Calculations on the gas-phase electron-impact dissociative ionization TaOCl2 + e⁻ → Cl⁺ + TaOCl + 2e⁻ with r2SCAN-D4//ωB97X-D3(BJ) (remark: not checked against measurements; a ground state's spin is unsure; lacks the spin-orbit correction) yield a thermochemical onset at 0 K of 18.45 eV.

Calculations on a free pair of neutral aluminum and lanthanum atoms (lowest-energy electronic solution found, head-on encounter, energy as E_CM) with scalar-relativistic ωB97M-V (remark: not checked against measurements) yield a r_min(E = 1 eV) of 2.058 angstrom, a r_min(E = 3 eV) of 1.913 angstrom, a r_min(E = 10 eV) of 1.675 angstrom, a r_min(E = 30 eV) of 1.415 angstrom, a r_min(E = 100 eV) of 1.090 angstrom and a r_min(E = 300 eV) of 0.795 angstrom.

With CCSD(T)//ωB97X-D3(BJ), we obtain for the reaction C2H6(g) → C2H5(g) + H(g) (parent molecule: ethane) (remark: not checked against measurements) a bond dissociation energy (BDE) at 0 K of 4.28 eV.

Calculations on the band of the twist of SiH2 bonded to two Ge (2 modes per cell) at the reacting site before the step H* + H* → H2(g) (with both atoms from the first of two neighbouring top atoms that aren't dimerised (SiH-H and SiH-H); each site atom also has an outer H) on H-covered Ge(001)-2×1, with its top layer of Si (slab model with a cell area of 2.6 nm²) with PBEsol yield a harmonic band position averaged over modes with intensities as weights of 572 1/cm.

With HSE06, we obtain for O_F-H_i in α-calcium difluoride (ground-state structure at each charge state q) (remark: the pair may not be bound; not checked against measurements) an ε(2+/1+) − E_v of 1.27 eV.

With scalar-relativistic MP2, we obtain for an isolated pair of neutral Bi atoms (lowest electronic state found, head-on collision, by centre-of-mass energy) (remark: not checked against measurements; lacks spin-orbit coupling, which matters here) a r_min(E = 1 eV) of 2.134 angstrom, a r_min(E = 3 eV) of 2.049 angstrom, a r_min(E = 10 eV) of 1.872 angstrom, a r_min(E = 30 eV) of 1.641 angstrom and a r_min(E = 100 eV) of 1.356 angstrom.

Calculations on a surface O atom (bonded to H and Si; accepting an H bond from O, donating an H bond to O; 0.3 Å below the surface's top heavy atom; one of 5 alike) of α-quartz SiO2(10-10) with 7.6 vicinal silanols per nm² with r2SCAN+rVV10 yield a length of the O–H bond of 0.97 angstrom, a length of the O–Si bond of 1.64 angstrom, a d(H···O) of the donated H-bond of 2.20 angstrom and a H···A distance as acceptor A in O–H···A of 1.74 angstrom.

Calculations on Cu_i in B-tantalum(V) oxide (#15) (using elemental reference phases for the atomic chemical potentials) with rev-vdW-DF2 with HSE06 band edges (remark: a lower state may be missing; not checked against measurements) yield a defect formation energy with E_F halfway between the VBM and CBM of 0.41 eV and a thermodynamically stable charge state at E_F = E_VBM + E_g/2 of 1 e.

With rev-vdW-DF2, we obtain for the reaction MoOCl4* + Si* → MoOCl3* + SiCl* on Si-terminated hexagonal MoSi2(10-11) a Mo–Cl distance in the transition state, breaking bond of 3.66 angstrom, a length of the forming Cl-Si bond in the transition state of 2.68 angstrom, a magnitude of the imaginary vibrational wavenumber at the saddle point, slab kept rigid of 72 1/cm, a total net Bader charge of the adsorbed species in the TS geometry of -2.22 e and a zero-point vibrational energy correction to the forward reaction barrier of -0.03 eV.

Calculations on a free-standing (001) film of 6 cation layers cut from polar orthorhombic (Pca21) HfO2 (polar axis c, 1×2 cell, with 1 × (O²⁻ added on the positive face and O²⁻ taken off on the negative face) per 52 Å² cell) with one-shot HSE06 on r2SCAN+rVV10 orbitals and geometries (remark: not checked against measurements; the k-mesh can miss a band edge) yield a χ (bulk CBM, P⁺ surface) of 2.12 eV and a χ (bulk CBM, P⁻ surface) of 2.64 eV.

Calculations on the aqueous cleavage of the Si-H bond of SiH(SiH3)2-H (a cluster model of silicon) by HF2⁻ with NH4⁺ (3 further explicit waters, etchant at 1 mol/L, its parts already together, associative path) with r2SCAN-D4/SMD//B3LYP-D4 (remark: this method missed its lab check) yield a Gibbs free energy of the reactant complex relative to the separated reactants at 25 °C of 29.9 kJ/mol, a free energy of activation from the separated reactants to the first transition state at 25 °C (Si–F bond formation with 2 hydrogen transfers) of 73.1 kJ/mol, a Gibbs free energy of the intermediate (adduct) relative to the separated reactants at 25 °C of 66.8 kJ/mol, a relative Gibbs energy of TS2 (Si-H cleavage and H transfer, 25 °C, separated reactants = 0) of 75.0 kJ/mol and a relative Gibbs energy of the post-reaction complex (25 °C, separated reactants as zero) of -31.9 kJ/mol.

Calculations on wurtzite AlN with Sc on 12.5% of the cation sites (stress-free, one quasi-random Al42Sc6N48 cell, uniform polarization reversal through the layered hexagonal structure) with r2SCAN yield a spontaneous polarization P_s (half the switched charge along c) of 126.7 μC/cm².

Calculations on the reaction Ni(tmeda)Cl2* + AlCl2* → Ni(tmeda)Cl* + AlCl3* on Al/Ni-terminated NiAl(110) (tmeda: tetramethylethylenediamine) with harmonic transition-state theory on rev-vdW-DF2 (remark: this method missed its lab check on barriers; the saddle is only one stage's, and another may be higher; DFT didn't follow the whole path) yield a base-10 logarithm of the per-site reverse rate constant in s⁻¹ at 300 °C and unit coverages of 0.3.

With scalar-relativistic CCSD(T), we obtain for a free pair of neutral boron and mercury atoms (lowest-energy electronic solution found, head-on encounter, energy as E_CM) (remark: not checked against measurements) a r_min(E = 1000 eV) of 0.4314 angstrom and a r_min(E = 3000 eV) of 0.2817 angstrom.

With r2SCAN+rVV10//rev-vdW-DF2, we obtain for the reaction 3 Mo(PF3)6(g) + SiCl4(g) + 2 H2(g) → Mo3Si(s) + 18 PF3(g) + 4 HCl(g) (remark: this method missed its lab check, putting depositions too far uphill) a ΔE_elec of reaction of 14.89 eV, a Gibbs reaction energy at 200 °C, all gases at 1 bar each of 0.92 eV, a Gibbs reaction energy at 300 °C, all gases at 1 bar each of -1.72 eV and a Gibbs reaction energy at 400 °C, all gases at 1 bar each of -4.31 eV.

Calculations on Os4LaB4 (#86) (geometry optimized at the r²SCAN level) with r2SCAN yield a product of bulk resistivity and electron mean free path for current along a, with constant mean free path of 23.4 ×10⁻¹⁶ Ω m², a c-axis ρ₀λ figure of merit in the constant-mean-free-path approximation of 16.2 ×10⁻¹⁶ Ω m² and a ρλ product (constant mean free path, from the direction-averaged conductivity) of 20.4 ×10⁻¹⁶ Ω m².